| Crystal | Space group | System | Functional | Remark | Result |
|---|---|---|---|---|---|
| tetragonal Ta2SrCs2O7 | I4/mmm | - | r2SCAN | - | shear modulus 48 GPa; elastic modulus 117 GPa |
| tetragonal Zn2Tb3 | I4/mmm | - | r2SCAN+rVV10 | 4f moments left out | net spin moment 0.00 μ_B/atom |
| monoclinic BaBePO4F | Cc | - | r2SCAN | - | computed VBM–CBM gap 7.08 eV |
| hexagonal Mg15Th | P-6m2 | - | r2SCAN | - | net spin moment 0.00 μ_B/atom |
| tetragonal CoSi4(100) slab | I4/mmm | spin polarization neglected | PBEsol | - | E_surf 1.42 J/m2 |
| BaPbF6 | R-3m | - | r2SCAN | - | net spin moment 0.00 μ_B/atom |
| Al2SeS2 | I41md | - | r2SCAN+rVV10 | - | ionisation energy of a hydrogen-like donor 133.7 meV; effective donor Bohr radius a_D 8.2 Å; static dielectric constant for point-charge screening 6.6 |
| ScTaO4 | C2/m | - | r2SCAN | - | self-trapped hole level depth 2.25 eV; self-trapped hole (STH) binding energy 0.868 eV |
| rhombohedral PrKTe2 | R-3m | - | r2SCAN+rVV10 | - | density 4.83 g/cm^3; E_hull (compound itself excluded from the hull) -127 meV per atom |
| tetragonal AlTi4Ge7(114) slab | I-4m2 | - | PBEsol | - | E_surf 1.45 J/m2 |
| scheelite-type lutetium vanadate | I41/a | - | r2SCAN (on a learned potential's structures, which DFT didn't relax again where its forces were small, with any size correction from that potential's own relaxations) | - | 3D percolation barrier for interstitial H migration 0.622 eV |
| tetragonal Hf3S2 | I4/mmm | - | r2SCAN+D4 | - | atomic volume 18.6 Å³ per atom |